With rev-vdW-DF2, we obtain for the SiHI2–H bond-breaking step SiH2I2* → SiHI2* + H* on Si-terminated CoSi2(111) with 0.7 iPr-dad nm⁻² preadsorbed (1.49 nm² cell, iPr-dad: 1,4-diisopropyl-1,4-diazabutadiene) (remark: this method missed its lab check on clean surfaces' barriers; the saddle is mainly another motion than the bond's breaking; the clean surface's cell may differ in width; the clean surface's value is doubtful) an energy of the transition state less that on the clean surface, both relative to the gas of -0.11 eV.
With ωB97M-V//r2SCAN+rVV10, we obtain for the reaction O-Fe(acac)2* + H2O → O-Fe(OH)(acac)* + Hacac (co-reactant's ligand exchange; following O-H* + Fe(acac)3 → O-Fe(acac)2* + Hacac; the grafted Fe is bonded to one O of the surface) on hydroxylated α-cristobalite SiO2(101) with 4.9 single silanols per nm² (1.63 nm² supercell) (remark: r2SCAN+rVV10 missed its lab check on barriers; a higher saddle may lie on the way; a lower path may exist) an activation barrier (from the adsorbed state) of 1.07 eV, a transition-state energy (relative to the separated reactants) of 0.30 eV, a reverse barrier (from the adsorbed products) of 0.16 eV and an overall barrier (largest rise from any state to a later one, desorption included) of 1.65 eV.
With HSE06 on r2SCAN geometries, we obtain for a Zn atom (bonded to 4 O; 2.47 Å from the defect) at interstitial H (charge +1; as a hydroxyl; nearest metals Zn at 2.5 Å, Zn at 2.5 Å, In at 2.6 Å, Zn at 2.9 Å and Zn at 2.9 Å) in amorphous InZnO_x (In/Zn = 1/1) (remark: such values missed their lab check; a learned potential made the glass) a quadrupole coupling C_Q of ⁶⁷Zn of -27.0 MHz.
With HSE06, we obtain for N on O's site near the interface of SiO2 on Si(001) (d = 0.3 Å into Si from interface 2, 2 bonded Si neighbours) (remark: one site in one model) a net spin moment (charge state -1) of 0.00 μB, a length of the N atom's shortest bond, to Si (charge state -1) of 1.634 Å and an intrinsic atomic orbital (IAO) charge of the N atom (charge state -1) of -1.16 e.
Calculations on a shorted capacitor of polar (Pca21) Hf0.5Zr0.5O2 (111) between Ru(0001) electrodes (6 cation planes thick, ordered alloy, hcp Ru strained to fit the film, abrupt single-domain model, polarization counted from cubic fluorite, with Zr in place of all the outermost cations at its top interface, polarized away from the top interface) with RPBE on r2SCAN+rVV10 geometries (remark: not checked against measurements) yield an out-of-plane electric field in the film (negative if it opposes the polarization) of 1.1 MV/cm.
Calculations on a Cl atom (bonded to Al, and to 2 Hf of the surface; Cl-Al 2.39 Å, Cl-surface Hf 2.53 to 2.80 Å) of intact adsorbed AlCl3 on bare m-HfO2(001) surface (coverage = 0.95/nm2) with r2SCAN ΔSCF on r2SCAN+rVV10 geometries (remark: not checked against measurements; the surface is metastable, as it has a lower form; at best metastable, as a reacted form is lower) yield a core-level Cl 2p3/2 binding-energy shift (relative to Cl bonded to Al in gaseous AlCl3) of -1.67 eV, an initial-state part of the Cl 2p3/2 shift (relative to Cl bonded to Al in gaseous AlCl3) of 0.05 eV and a final-state (screening) part of the Cl 2p3/2 shift (relative to Cl bonded to Al in gaseous AlCl3) of -1.72 eV.
Calculations on an In atom (bonded to 5 O; 3.33 Å from the defect) at interstitial H (charge +1; as a hydroxyl; nearest metals In at 2.7 Å, In at 2.8 Å, In at 3.0 Å, Ga at 3.2 Å and Ga at 3.3 Å) in low-density a-InGaZnO4 model with ρ = 5.53 g·cm⁻³ with HSE06 on r2SCAN geometries (remark: such values missed their lab check, which had only other elements; a learned potential made the glass; includes a lasting rearrangement of the glass) yield a quadrupole coupling C_Q of ¹¹⁵In of -234 MHz.
Calculations on a nitrogen substitutional on oxygen paired with a lithium substitutional on magnesium in B1 MgO (charge +3, spin 1/2, about Cs symmetry, nucleus: N with 2 O at 1.36 Å, 1 Li at 1.86 Å and 3 Mg at 2.34 to 2.46 Å, part of the defect and with the most spin) with HSE06 yield a principal ¹⁴N hyperfine value (smallest in size) of 0.12 MHz, a principal ¹⁴N hyperfine value (middle in size) of -1.49 MHz, a principal ¹⁴N hyperfine value (largest in size) of 114 MHz and a core-polarization part of the isotropic ¹⁴N hyperfine coupling of -37.3 MHz.
With rev-vdW-DF2//r2SCAN+rVV10, we obtain for the reaction O-H* + WF6 → O-WF5* + HF (first ligand exchange) on chlorinated α-Al2O3(0001), with 5.1 terminal Cl and 5.1 bridging OH per nm² (1.37 nm² cell) (remark: not checked against measurements) a reaction energy (from the separated reactants to the separated products, at the best site found) of 1.46 eV.
Calculations on a surface O atom (bonded to 2 H and Al; donating an H bond to Cl, donating an H bond to O; level with the adsorbate-free surface's top heavy atom) beside intact adsorbed BCl3 on (OH + H)/AlN(10-10) (one Al-OH bond per top Al, one N-H bond per top N) (coverage = 1.08/nm2) with r2SCAN on r2SCAN+rVV10 geometries (remark: the surface is metastable, as it has a lower form; a bond of the surface opens) yield a Bader charge of O (ground state) of -1.47 e and a Bader charge of O (with the core hole, counting its charge) of -0.89 e.
With PBEsol, we obtain for Sn grain-boundary diffusion in fcc Rh along the Σ5 (310)[001] symmetric tilt boundary (remark: the same calculation in r2SCAN missed its lab check) a segregation energy from its most stable site in bulk Rh (negative if bound) of -0.64 eV.
Calculations on the reaction MoF2* → MoF* + F* on Si-terminated Mo5Si3(110) with harmonic transition-state theory on rev-vdW-DF2 (remark: this method missed its lab check on barriers; no saddle, as the path falls straight to the products) yield a log10 of the forward rate constant in s⁻¹ (200 °C) of 12.3, a log10 of the forward rate constant in s⁻¹ (300 °C) of 12.4, a log10 of the forward rate constant in s⁻¹ (400 °C) of 12.4 and a log10 of the backward rate constant in s⁻¹ (300 °C, per site at unit coverages) of 8.2.